DFT results

* am-SiO2 with a surface concentration of 4.1 Si-CH3 moieties per nm², surface C atom (bonded to 3 H, and to O of the adsorbate; 2.7 Å above the adsorbate-free surface's top heavy atom) beside reacted RuO4 (turned into CH3O4Ru (with CH3 from the slab, on Si)), areal coverage of 0.69 per square nanometer: r2SCAN ΔSCF on r2SCAN+rVV10 geometries (remark: its lab check passed, but had no case like this; one small patch, and a learned potential made the glass; other products may be lower) C 1s binding energy (referenced to the vacuum level of the adsorbate-free surface, calibrated to one measured line) 291.54 eV
* bare cubic TaN(100), distorted, C atom (bonded to 3 H and Si) of intact adsorbed SiMe2(NMe2)2, coverage 0.65 per nm²: RPBE ΔSCF on r2SCAN+rVV10 geometries (remark: its lab check passed, but had no case like this; the thin slab distorts; the surface is metastable, as it has a lower form; partly dissociated, with a bond stretched by over 18%; the slab is probably too thin, so it may be 0.4 eV off; the hole is probably overscreened in this small cell) C 1s core-level binding energy relative to E_F (calibrated against one experimental peak) 285.29 eV
* hydroxylated anatase TiO2(001) surface (4.7 terminal OH/nm²), C atom (in C2F3O2; bonded to 2 O and C) of the adsorbed product of the step OH* + CF3COOH → O2CCF3* + H2O, areal coverage of 0.78 per square nanometer: PBEsol ΔSCF on r2SCAN+rVV10 geometries (remark: its lab check passed, but had no case like this; the real surface's full reconstruction is left out; the product may have lower forms; less sure, as electrons probably drifted into a level that the hole pulls down) C 1s binding energy (referenced to the vacuum level of the adsorbate-free surface, calibrated to one measured line) 294.34 eV
* amorphous Al2O3 surface at a coverage of 7.2 OH per nm², C atom (bonded to 3 H and N; one of 2 alike) of intact adsorbed SiMe3(NMe2), areal coverage of 0.90 per square nanometer: HSE06 ΔSCF on r2SCAN+rVV10 geometries (remark: its lab check passed, but had no case like this; one small patch, and a learned potential made the glass; the surface is metastable, as it has a lower form) C 1s binding energy (referenced to the vacuum level of the adsorbate-free surface, calibrated to one measured line) 291.26 eV
* hydroxylated monoclinic HfO2(-111), with 2.3 terminal OH and 2.3 bridging OH per nm², C atom (in C5H7O2; bonded to O and 2 C; one of 2 alike) of reacted acetylacetone (enol) (split into C5H7O2 (on Hf) and H (on O)), coverage 0.76 per nm²: PBEsol ΔSCF on r2SCAN+rVV10 geometries (remark: its lab check passed, but had no case like this; other products may be lower; less sure, as electrons probably drifted into a level that the hole pulls down) C 1s binding energy (referenced to the vacuum level of the adsorbate-free surface, calibrated to one measured line) 292.17 eV
* CoSi2(111) without adsorbates, its outer trilayer consisting of one Co plane between two Si planes, C atom (bonded to F, and to 3 Si of the surface) of intact adsorbed CF, areal coverage of 0.91 per square nanometer: RPBE ΔSCF on r2SCAN+rVV10 geometries (remark: its lab check passed, but had no case like this; at best metastable, as a reacted form is lower; a bond of the surface opens) C 1s core-level binding energy relative to E_F (calibrated against one experimental peak) 284.64 eV
* unpassivated silicon (100) in the p(2×2) tilted-dimer structure, C atom (bonded to 2 H and 2 C; 2.9 Å above the adsorbate-free surface's top heavy atom) of intact adsorbed BuSH, areal coverage of 0.85 per square nanometer: PBEsol ΔSCF on r2SCAN+rVV10 geometries (remark: its lab check passed, but had no case like this) C 1s binding energy (referenced to the vacuum level of the adsorbate-free surface, calibrated to one measured line) 290.13 eV
* clean Ru(0001), C atom (in C4H4S; bonded to H, C and S, and to Ru of the surface) of reacted thiophene (rearranged), areal coverage of 0.99 per square nanometer: PBEsol ΔSCF on r2SCAN+rVV10 geometries (remark: its lab check passed, but had no case like this; other products may be lower) C 1s core-level binding energy relative to E_F (calibrated against one experimental peak) 284.31 eV
* Ir(111) with one fcc-bound O atom per four top-layer Ir atoms (2×2 periodicity), C atom (in C2H3O; bonded to 3 H and C) of reacted acetic acid (split into C2H3O (on Ir and O) and OH (on Ir)), areal coverage of 0.98 per square nanometer: RPBE ΔSCF on r2SCAN+rVV10 geometries (remark: other products may be lower) C 1s core-level binding energy relative to E_F (calibrated against one experimental peak) 284.73 eV
* bare RuAl(110) surface, C atom (bonded to H, 2 C and Ni; one of 2 alike) of intact adsorbed NiCp2, areal coverage of 1.00 per square nanometer: PBEsol ΔSCF on r2SCAN+rVV10 geometries (remark: its lab check passed, but had no case like this; partly dissociated, with a bond stretched by over 18%) C 1s core-level binding energy relative to E_F (calibrated against one experimental peak) 284.04 eV
* Mo(110), with half a layer of O in threefold hollows (2×1), C atom (bonded to H, 2 C and Mg; C-C 1.39 to 1.44 Å, C-Mg 2.40 Å) of intact adsorbed MgCp2, coverage 0.89 per nm²: r2SCAN ΔSCF on r2SCAN+rVV10 geometries (remark: its lab check passed, but had no case like this; partly dissociated, with a bond stretched by over 18%) C 1s core-level binding energy relative to E_F (calibrated against one experimental peak) 283.92 eV
* bare W(110), C atom (in C4F3; bonded to F and 2 C, and to W of the surface) of reacted hexafluorobutadiene (split into 3 × F (on W) and C4F3 (on W)), coverage 0.88 per nm²: PBEsol ΔSCF on r2SCAN+rVV10 geometries (remark: its lab check passed, but had no case like this; other products may be lower) C 1s core-level binding energy relative to E_F (calibrated against one experimental peak) 286.30 eV